interstitial O near the interface of amorphous HfO2 on amorphous In3GaZn2O8, 0.3 Å into the amorphous In3GaZn2O8 from interface 2, bonded to 1 Hf + 1 In + 1 O at charge 0, bonded to 2 Hf + 1 In at charge -2; HISS (remark: one site in one model; one charge is only metastable; the glass itself may hold the carrier; not converged with the cell's size; its depth differs with its charge; the same calculation in HSE06 missed its lab check); E(0/-1) − E_V, with E_V of amorphous In₃GaZn₂O₈: 3.40 eV
hydroxylated α-cristobalite SiO₂(101) (single silanols, 4.9 OH/nm²), band of the O-H stretch of OH bonded to Si (one mode per cell) at the reacting site after the step O-H* + SiMe3(OEt) → O-SiMe2(OEt)* + CH4, 1.6 nm² surface cell; rev-vdW-DF2 (remark: not checked against measurements; the product may have lower forms); out-of-plane IR intensity per cell: 1.6 km/mol
Ge(100)-(2×1), with one Br on each dimer atom, etch step (*Ge)2(*GeBr)GeBr + F(g) → (*Ge)2GeBrF + *GeBr• (F• breaking the Ge-Ge dimer bond), 1.28 nm² cell; RPBE//r2SCAN+rVV10 (remark: r2SCAN+rVV10 missed its lab check on barriers; a barrierless path may exist; any barrier to the etchant's arrival is left out; its electronic state is in doubt; semilocal DFT tends to lower or remove radicals' barriers; the saddle covers only a later part of the step; the saddle covers only part of the step); reverse activation energy: 0.07 eV
reaction cyclo[CCCHCHCH]* → CCHCHCHC* on Al-terminated D023-ZrAl3(110); optB88-vdW//rev-vdW-DF2 (remark: the same calculation in rev-vdW-DF2 missed its lab check); activation energy from the adsorbed reactant: 0.91 eV
zinc-blende GaP in F4̄3m, Cd at the Ga position paired with Zn at the Ga position, ground-state configuration in each charge state; HSE06 (remark: a charge isn't stable at this strain; not checked against measurements); defect level (0/-1) above E_v with +2% biaxial strain in the (001) plane, in the energetically preferred orientation: -0.004 eV
Si dangling bond (backed by three O) with added NH2 near the interface of nitrided SiO2 on Si(001), d_int = 5.9 Å (in a-SiO₂, from interface #1); HISS (remark: one site in one model; the site was built around H, so may be tight; a lower structure may be missing; not checked against measurements); E_pass with N₂ and H₂ molecules, E_F at midgap of Si, negative means exothermic: -2.93 eV; passivation reaction energy ΔE_r (products minus reactants, NH₃ source, 1/2 H₂ by-product, E_F at mid-gap of Si): -1.71 eV
amorphous In-Zn oxide (In:Zn = 1:2), Zn atom (bonded to 4 O; 2.35 Å from the defect) at an O vacancy holding two H (charge +2; as one H on metal and a hydroxyl; the missing O was bonded to 1 In and 3 Zn; nearest metals Zn at 1.9 Å, Zn at 2.0 Å, In at 2.2 Å, Zn at 2.2 Å and Zn at 2.8 Å); LAK on r2SCAN geometries (remark: such values missed their lab check; a learned potential made the glass); ⁶⁷Zn NMR quadrupolar coupling parameter C_Q: 31.4 MHz
ferroelectric orthorhombic HfO₂, Al at the Hf position paired with N at the O position, charge -1, spin 1/2, on the O site with 3 Hf at a mean 2.10 Å, about C1 symmetry, nucleus: O with 3 Hf at 2.02 to 2.10 Å, 2.9 Å from the atom with the most spin; DD-PBE0 on HSE06 geometries (remark: the electron may be partly the host's own; the sign means little, as η is near 1); ¹⁷O C_Q: -0.97 MHz